DFT results

DFT-r2SCAN predicts that rock-salt strontium polonide has a polycrystalline P-wave velocity of 3.063 km s⁻¹, a S-wave velocity of the polycrystalline material of 1.796 km s⁻¹ and an elastic-constant Debye temperature TD of 172.8 K.